A Nb dopant on a vanadium site (Nb_V) (12-fold site) in V5Sb4 [I4/m] (on 1 of 15 sublattice sites) was studied in hybrid DFT (HSE06), where its density of states within about 0.4 eV of the Fermi level equals 0.483 states/eV per atom.
Neutral antisite Cr on the Sn sublattice (Cr_Sn) in Fe2CrCSn [P4/mmm] (calculated in a cell of 30 atoms) was studied in DFT-PBEsol (remark: doubtful), where its density of states within about 0.4 eV of the Fermi level equals 0.889 states/eV per atom, its spin polarisation near the Fermi level equals -16.11 %, its net spin moment of the cell equals 12.05 μB and its largest spin moment on one atom equals 1.845 μB.
A Hg dopant on an Al site (Hg_Al) in SrRhAl4Si2 [P4/mmm] (on 1 of 16 sublattice sites) was studied in DFT-PBEsol, where its density of states within about 0.4 eV of the Fermi level equals 0.241 states/eV per atom.
Within DFT-PBEsol, a Si dopant on a P site (Si_P) (site 1 of 2) in Ga4NP3 [Pmm2] (on 1 of 12 sublattice sites) is found to have a density of states within about 0.4 eV of the Fermi level of 0.142 states/eV per atom.
A Zn dopant on a Sn site (Zn_Sn) in Ca5Sn2Sb [Fmmm] (on 1 of 8 sublattice sites) was studied in DFT-PBEsol, where its density of states within about 0.4 eV of the Fermi level equals 0.441 states/eV per atom.
Within hybrid DFT (HSE06), a neutral Sn-on-Fe antisite (next to 12 Fe and 2 Sn) in Fe5Sn [P-3m1] (36-atom cell) is found to have a density of states within about 0.4 eV of the Fermi level of 0.302 states/eV per atom, a spin polarisation near the Fermi level of -16.17 %, a net spin moment of the cell of 79.95 μB and a largest spin moment on one atom of 3.028 μB.
Within DFT-PBEsol, Al substituting for Zn in RuCu3Zn4 [P4/mmm] (1 in 16) is found to have a density of states within about 0.4 eV of the Fermi level of 0.388 states/eV per atom.
Within optB88-vdW, In substituting for Sn in RuSn2 [I4/mcm] (1 in 16) is found to have a density of states within about 0.4 eV of the Fermi level of 0.675 states/eV per atom.
A Re dopant on an Al site (Re_Al) in chromium aluminum carbide MAX phase [P63/mmc] (on 1 of 8 sublattice sites) was studied in HSEsol, where its density of states within about 0.4 eV of the Fermi level equals 0.306 states/eV per atom, its spin polarisation near the Fermi level equals 5.25 %, its net spin moment of the cell equals 25.4 μB and its largest spin moment on one atom equals 2.361 μB.
TiNb3Co4Cu2 [Amm2] was studied in DFT (r2SCAN), where its density of states within about 0.4 eV of the Fermi level equals 0.799 states/eV per atom.
Within DFT-PBEsol, a Zn dopant on an Al site (Zn_Al) (10-fold site) in FeAl3Si2 [Pbcn] (on 1 of 12 sublattice sites) is found to have a density of states within about 0.4 eV of the Fermi level of 0.281 states/eV per atom.
A Pd dopant on a Ni site (Pd_Ni) in ScRhNiZn [F-43m] (on 1 of 8 sublattice sites) was studied in hybrid DFT (HSE06), where its density of states within about 0.4 eV of the Fermi level equals 0.370 states/eV per atom.
TiIrGe [P-6m2] was studied in mBEEF, where its density of states within about 0.4 eV of the Fermi level equals 0.613 states/eV per atom.
Within DFT (r2SCAN), a neutral vacant La site (Va_La) in La2Au3Zn6 [P31m] (calculated in a cell of 33 atoms) is found to have a density of states within about 0.4 eV of the Fermi level of 0.526 states/eV per atom.
HfZr5C5 [P-1] was studied in r2SCAN-L, where its density of states within about 0.4 eV of the Fermi level equals 0.317 states/eV per atom.
Co3CdN [Pm-3m] was studied in DFT (LDA), where its density of states within about 0.4 eV of the Fermi level equals 1.201 states/eV per atom, its spin polarisation near the Fermi level equals -32.82 % and its largest spin moment on one atom equals 0.861 μB.
Cu substituting for Pt in TaMoRu3Pt3 [P-6m2] (1 in 9) was studied in DFT (LDA), where its density of states within about 0.4 eV of the Fermi level equals 0.641 states/eV per atom.
Within DFT-PBEsol, a Ni dopant on a Fe site (Ni_Fe) in FePt2Sn4 [P-1] (on 1 of 4 sublattice sites) is found to have a density of states within about 0.4 eV of the Fermi level of 0.460 states/eV per atom, a spin polarisation near the Fermi level of -10.08 %, a net spin moment of the cell of 2.11 μB and a largest spin moment on one atom of 2.285 μB.
Zr3GaN [Cmcm] was studied in DFT (LDA), where its density of states within about 0.4 eV of the Fermi level equals 0.620 states/eV per atom.
MoIr2Co [Cmcm] was studied in DFT (r2SCAN) (remark: doubtful: a missing or small moment may come from starting with too little spin, or none), where its density of states within about 0.4 eV of the Fermi level equals 0.815 states/eV per atom.
TiRh4Zn2Ge [P4/mmm] was studied in N12, where its density of states within about 0.4 eV of the Fermi level equals 0.359 states/eV per atom.
Within DFT (LDA), a Cu dopant on a Zn site (Cu_Zn) in TiZnIn2 [P4/mmm] (on 1 of 8 sublattice sites) is found to have a density of states within about 0.4 eV of the Fermi level of 0.411 states/eV per atom.
Ge substituting for B in Ba2AgB2O6 [C2/m] (1 in 6) was studied in r2SCAN+SOC (remark: doubtful: the average over energy may be far from the value at the Fermi level itself, and can even change the other way), where its density of states within about 0.4 eV of the Fermi level equals 0.127 states/eV per atom.
Within rMS-RPBEl, a neutral Ca vacancy in Ca6Mg2N [Fm-3m] (36-atom cell) is found to have a density of states within about 0.4 eV of the Fermi level of 0.761 states/eV per atom.
Within r2SCAN-L, a B dopant on a C site (B_C) (site 3 of 7) in silicon carbide (SiC) [Cm] (B doping level: 7.14%) is found to have a density of states within about 0.4 eV of the Fermi level of 0.037 states/eV per atom.
Within DFT-PBEsol, ZrNbAlC [P-6m2] is found to have a density of states within about 0.4 eV of the Fermi level of 0.384 states/eV per atom.
Within DFT-PBEsol, a neutral vacant Y site (Va_Y) (site 2 of 3) in Y5TeSe5 [P-1] (calculated in a cell of 33 atoms) is found to have a density of states within about 0.4 eV of the Fermi level of 0.301 states/eV per atom.
Within BEEF-vdW, Ru4Rh3Co5 [P3m1] is found to have a density of states within about 0.4 eV of the Fermi level of 1.227 states/eV per atom, a spin polarisation near the Fermi level of -5.74 % and a largest spin moment on one atom of 1.774 μB.
S substituting for P in Pd7SnP2Te2 [I4/mmm] (25% S) was studied in DFT-PBEsol, where its density of states within about 0.4 eV of the Fermi level equals 0.421 states/eV per atom.
A neutral vacant Hf site (Va_Hf) (site 3 of 3) in Hf5Co4Pd [P4/mmm] (calculated in a cell of 40 atoms) was studied in DFT-PBEsol, where its density of states within about 0.4 eV of the Fermi level equals 0.882 states/eV per atom, its spin polarisation near the Fermi level equals 0.88 %, its net spin moment of the cell equals 7.258 μB and its largest spin moment on one atom equals 0.759 μB.
lanthanum monosilicide (LaSi) [P21/m] was studied in vdW-DF-C09, where its density of states within about 0.4 eV of the Fermi level equals 0.810 states/eV per atom.
Within GAM, an Au dopant on a Pt site (Au_Pt) (site 1 of 3) in Pt3Si [C2/m] (on 1 of 24 sublattice sites) is found to have a density of states within about 0.4 eV of the Fermi level of 0.320 states/eV per atom.